{"compound": "ScRh3", "space_group": "Pm-3m", "method": "sX-LDA", "computed energy band gap [eV]": 0.00}
{"compound": "InGa3PSb3", "space_group": "P3m1", "system": "-3% uniaxial strain along [1-100], other dimensions held", "method": "r2SCAN+rVV10", "computed energy band gap [eV]": 0.00}
{"compound": "BaCa2LaPt", "space_group": "P4/mmm", "method": "PBEsol+SOC", "computed energy band gap [eV]": 0.00}
{"compound": "CrGa2S4", "space_group": "P-3m1", "system": "-0.75% biaxial strain in the (0001) plane", "method": "r2SCAN", "computed energy band gap [eV]": 0.00}
{"compound": "AgLa2Sc", "space_group": "P4mm", "method": "HSE06", "computed energy band gap [eV]": 0.00}
{"compound": "NiW2", "space_group": "Cmmm", "method": "HSE06", "computed energy band gap [eV]": 0.00}
{"compound": "ordered Mg0.2Cd0.8S", "space_group": "I-4", "method": "HSE06", "computed energy band gap [eV]": 2.57}
{"compound": "MoRu3Si4", "space_group": "R3", "method": "HISS", "computed energy band gap [eV]": 0.00}
{"compound": "Ga2O3 (gallium sesquioxide)", "space_group": "R-3", "method": "evGW@r2SCAN", "computed energy band gap [eV]": 5.49, "expt.": "Ga2O3 (C2/m): band gap = 4.87 eV (single crystal)"}
{"compound": "AlInO6SnSr", "space_group": "R3", "method": "HSE06", "computed energy band gap [eV]": 4.47}
{"compound": "BaCaBiAsO6", "space_group": "R3", "system": "on the lattice of BaCaBiSbO6", "method": "HSE06", "computed energy band gap [eV]": 2.74}
{"compound": "BrI3Sn", "space_group": "P21", "method": "CAM-B3LYP", "computed energy band gap [eV]": 5.02}
{"compound": "dhcp Pd", "space_group": "P63/mmc", "system": "+1.6% uniaxial strain along [11-20], other dimensions held", "method": "HSE06", "computed energy band gap [eV]": 0.00, "expt.": "unstrained Pd (phase not stated): band gap = 0 eV (a metal, no gap)"}
{"compound": "Si2GeSn", "space_group": "R3m", "system": "+2.4% biaxial strain in the (0001) plane", "method": "HSE12s", "computed energy band gap [eV]": 0.25}
{"compound": "La2NiO6Zn", "space_group": "R-3", "method": "DD-r2SCANH", "computed energy band gap [eV]": 2.31}
{"compound": "TiAl3-type InPd3", "system": "+0.75% uniaxial strain along [110]", "method": "r2SCAN", "computed energy band gap [eV]": 0.00}
{"compound": "ordered Mg0.5Cd0.5Te", "space_group": "R3m", "method": "r2SCAN", "computed energy band gap [eV]": 1.83}
{"compound": "Cr3Hf2Mn", "space_group": "R-3m", "system": "+3.6% uniaxial strain along [11-20]", "method": "vdW-DF3-opt1", "computed energy band gap [eV]": 0.00}
{"compound": "Ba2BeN2", "space_group": "I4/mmm", "method": "DD-RSH-CAM+SOC", "computed energy band gap [eV]": 2.04}
{"compound": "CN4Ta3Zr2", "space_group": "P3m1", "method": "PBEsol", "computed energy band gap [eV]": 0.00}
{"compound": "TiMoC", "space_group": "R-3m", "method": "HSE06", "computed energy band gap [eV]": 0.00}
{"compound": "ordered Sr0.5Ca0.5HfN2", "space_group": "P4mm", "system": "+1.6% biaxial strain in the (001) plane, other dimensions held", "method": "r2SCAN+D3(BJ)", "computed energy band gap [eV]": 2.02}
{"compound": "CaSr2", "space_group": "I4/mmm", "method": "HSE06", "computed energy band gap [eV]": 0.00}
{"compound": "Ta2VB4", "space_group": "Immm", "method": "HISS", "computed energy band gap [eV]": 0.00}